Computed values

Formula	Symmetry	Case	Functional	Remark	Result
Cu2HgTiS2Se2	Fmm2	-	HSE	-	theoretical min. direct gap 1.284 eV
triclinic C4H5N3O2	P1	-	optPBE-vdW	-	theoretical min. direct gap 2.096 eV
monoclinic TaNbO5	Cm	[001]–[010] shear strain: +4.5%	HSE	-	theoretical min. direct gap 4.499 eV; elastic strain energy 2.537 meV atom⁻¹; τ 1.014 GPa
orthorhombic ScHfNO2	I2_12_12_1	(001) plane strained biaxially by +1%	mBJ	-	theoretical min. direct gap 3.761 eV
monoclinic Mo3PtS7Te	Pm	+2.4% axial strain along [100] at fixed cross-section	GFN1-xTB (tight binding)	doubtful: it relaxed to a cell whose proportions differ from the given one's by over 8%	theoretical min. direct gap 0.560 eV
monoclinic C14H24Sn2	C2/m	-	HSE06+D3	-	theoretical min. direct gap 5.778 eV; harmonic average of the effective mass of holes over crystal directions 2.603 mₑ
C3H9ClGe	P21/m	-	rVV10	-	theoretical min. direct gap 5.085 eV
hanawaltite (Hg7O3Cl2)	-	(001) plane strained biaxially by +1%	HSE	-	theoretical min. direct gap 1.905 eV; elastic strain energy 1.016 meV atom⁻¹; average in-plane stress (tensile positive) 0.678 GPa